Calculated properties

RuNi2Cu2 [R-3m], (11-20)-oriented surface, t_film = 8.9 Å | optB86b-vdW | work function: 4.7 eV
TiVInC [P63mc], (11-20)-oriented surface, t_film = 7.6 Å | r²SCAN+rVV10 | work function: 3.7 eV
ScRhCoSi2 [I-4m2], (100)-oriented surface, t_film = 3.8 Å | r²SCAN | work function: 4.6 eV
Ta2Mo3S5Se5 [Cm], 2D form, 2L | HISS (remark: doubtful) | work function: 5.9 eV
ZrV3C4 [R-3m], (11-20)-oriented surface, t_film = 6.0 Å | HSE | work function: 3.8 eV
Co2NiCu3 [P3m1], (11-20) surface, 7.4 Å film | r²SCAN | work function: 4.4 eV
SrZnGa2 [Cmcm], (001)-oriented surface, t_film = 10.1 Å | r²SCAN | work function: 4.0 eV
LaScNi2Ga2 [P-3m1], (10-10) surface, 7.4 Å film | GGA-PBEsol (remark: doubtful: the cells may differ in a second way, such as a distortion that only some of them made, so their differences needn't come from the stated change) | work function: 2.8 eV
FeIr4Rh3 [C2/m], (010) surface, 6.7 Å film | optB88-vdW | work function: 4.6 eV
Ti2Pt2GaSb [I-42d], (110)-oriented surface, t_film = 6.4 Å | WC | work function: 3.9 eV
CaAuInGa [C2/m], (110)-oriented surface, t_film = 8.2 Å | HSE | work function: 3.1 eV
MoSi2-type Au2Al, (100)-oriented surface, t_film = 6.7 Å | r²SCAN | work function: 4.4 eV